1. 4H-silicon carbide, C$_\text{i}$-Ga$_\text{Si}$ pair, 4H stacking, defect charge +1, Si site with 4×C at 1.89 to 1.90 Å plus C site with 4×Si at 1.89 Å: r2SCAN (remark: such values missed their lab check; the frozen core may make Si's shifts 10 to 20% too large) Si 2p XPS binding energy shift from the pristine host (initial-state approximation, one atom 2.6 Å away from the defect center) 0.67 eV, initial-state Si 2p core-level shift (CLS) in binding energy vs. pristine bulk, mean over 2 atoms 2.9 Å from the defect centre 0.83 eV, initial-state Si 2p core-level shift (CLS) in binding energy vs. pristine bulk, mean over 2 atoms 3.7 Å from the defect centre 0.18 eV, initial-state Si 2p core-level shift (CLS) in binding energy vs. pristine bulk, mean over 2 atoms 3.8 Å from the defect centre 0.17 eV